Computed values

We ran r²SCAN with HSE06 band edges on an antimony antisite on the phosphorus site in Ga₂SbP in #122 (in the growth that favours it most) and found that its formation energy at the VBM for charge state 0 is 0.21 eV.
We ran HSE06 on tin on the gallium site in half-Heusler TaPtGa (remark: further charges may be stable) and found that its (+1/0) defect level above the top of the valence band is 1.63 eV and its (+1/0) defect level below the bottom of the conduction band is 0.00 eV.